{"compound": "rhombohedral Sr2N", "space_group": "R-3m", "system": "(11-20)-oriented surface, d_slab = 5.8 Å", "method": "GGA-PBE", "nearest-neighbor distance averaged over all atoms [Å]": 2.389, "slab thickness d between the centres of the outermost atoms [Å]": 3.869, "shortest nearest-neighbor distance [Å]": 2.327}
{"compound": "Ta2MoWS8", "system": "atomically thin sheet", "method": "WC", "E_vac − EF [eV]": 5.91}